Compound	System	Theory	Remark	Free energy of the product complex with respect to the isolated reactants at 25 °C [kJ mol⁻¹]
aqueous cleavage of the Sn-O bond of Sn(OH)3-OGa(OH)2(H2O) (a cluster model of an oxide of In, Ga, Zn or Sn, such as IGZO or ITO) by water	model with 3 extra explicit waters, bond hydrolysis in pure water	PBE0-D3(BJ)/SMD//B3LYP-D4	this method missed its lab check; includes the metal's uptake of water; the metal may hold too few waters; forms with a further bridge, which can be much lower, were left out	-48.8
reaction of H3PO4 with Ge(OH)3–OGe(OH)3 (model compound for GeO2) that cleaves the Ge–O linkage in aqueous solution	1 explicit waters beyond the reactants, c(etchant) = 1 mol/L, associative	LC-ωPBE-D3(BJ)/SMD//B3LYP-D4	this method missed its lab check	6.9
the aqueous cleavage of the Si-N bond of Si(OH)3-NHSi(NH2)3 (a cluster model of silicon nitride) by water	3 further explicit waters, in pure water, associative path	ωB97M-V/C-PCM//B3LYP-D4	this method missed its lab check	-18.5
cleavage of the W–O bond by aqueous HF2⁻ in the WO2(OH)-OWO2OH cluster model of WO3	3 extra explicit H2O, [etchant] = 1 M, incoming ligand coordinates to the metal first	r2SCAN-D4/SMD//B3LYP-D4	this method missed its lab check; includes the metal's uptake of water; the metal may hold too few waters; forms with a further bridge, which can be much lower, were left out	-85.5
cleavage of the In–N bond by aqueous HF2⁻ in the In(OH)2(H2O)-NHIn(OH)2(H2O) cluster model of InN	3 extra explicit H2O, [etchant] = 1 M, incoming ligand coordinates to the metal first	r2SCAN-D4/SMD//B3LYP-D4	this method missed its lab check; includes the metal's uptake of water; the metal may hold too few waters; forms with a further bridge, which can be much lower, were left out	-89.3
NH4⁺-assisted Si–O cleavage by aqueous HF2⁻ in the Si(OSiH3)(OH)2-OH model of SiO2	extra explicit H2O: 3, etchant: 1 mol/L, preassociated, mechanism: associative	PBE0-D3(BJ)/SMD//B3LYP-D4	this method missed its lab check	3.8
the aqueous cleavage of the Sn-O bond of Sn(OH)3-OSn(OH)3 (a cluster model of SnO2) by two HF	3 further explicit waters, etchant at 1 mol/L, its parts already together, a path on which the metal first binds the new group	LC-ωPBE-D3(BJ)/SMD//B3LYP-D4	this method missed its lab check; includes the metal's uptake of water; the metal may hold too few waters; forms with a further bridge, which can be much lower, were left out	-129.8
Si-Ge bond oxidation in SiGe (modeled as a SiF3-Ge(GeH3)3 cluster) by peracetic acid (PAA) in aqueous solution	extra explicit H2O: 3, etchant: 1 mol/L, reaction type: multistep oxidation	PBE0-D3(BJ)/SMD//B3LYP-D4	this method missed its lab check	-419.8
Si-Ge bond breaking by F⁻(aq) in SiGe modeled as a Si(GeH3)(OH)2-GeH3 cluster	4 additional explicit H₂O, etchant at 1 mol L⁻¹, associative reaction path	ωB97M-V/C-PCM//B3LYP-D4	this method missed its lab check	-79.1